compound & space group & observed & theory & remark & calculated band gap [eV] \\
\hline
lutetium aluminum oxide LuAlO$_3$ & Pnma, #62 & - & DD-r2SCANH with spin-orbit coupling & - & 9.10 \\
Li2Ba2SrCaSi2N6 & C2/c & - & DD-r2SCANH with spin-orbit coupling & - & 3.31 \\
MgSc2HfTe6 & Fdd2 & - & G0W0 with spin-orbit coupling & - & 0.78 \\
t-O$_2$Zr & - & band gap = 5.8 eV (tetragonal) & PBE0 & - & 6.50 \\
Sr12PdSn5O24 & P-1 & - & r2SCANh & - & 3.28 \\
promethium chromium oxide PmCrO$_3$ & Pnma, #62 & - & r2SCAN meta-GGA & 4f levels left out & 2.51 \\
yttrium copper iodide YCuI$_4$ & C2/m, #12 & - & DD-r2SCANH with spin-orbit coupling & - & 3.08 \\
ordered Ba$_{0.25}$Sr$_{0.75}$Te$_{0.5}$Se$_{0.5}$ & R-3m, #166 & - & r2SCANh & - & 2.66 \\
yttrium tungsten nitride YWN$_3$ & Pna2$_1$, #33 & - & HSE06 hybrid DFT & - & 2.11 \\
thallium mercury ruthenium oxide Tl$_7$HgRu$_8$O$_{28}$ & R-3m, #166 & - & HSE06 hybrid DFT & - & 0.36 \\
CsSSe$_2$Sn & P-1, #2 & - & r2SCAN+rVV10 & - & 1.42 \\
CdGe$_{11}$Se$_{12}$ & Pmc2$_1$, #26 & - & r2SCAN+rVV10 & - & 0.00 \\
gallium telluride Ga$_2$Te$_3$ & C222$_1$, #20 & Ga2Te3 (sphalerite, F-43m): band gap = 1.35 eV (298 K) & HSE06 hybrid DFT & - & 1.04 \\
Hf$_{23}$O$_{64}$PaScSi$_7$ & P-42m, #111 & - & HSE06 hybrid DFT & - & 5.47 \\
Cd4Te3S & Pmm2 & - & r2SCAN+rVV10 & - & 0.93 \\
lithium rhenium oxide LiReO$_4$ & C2/m, #12 & - & HSE06 hybrid DFT & - & 5.45 \\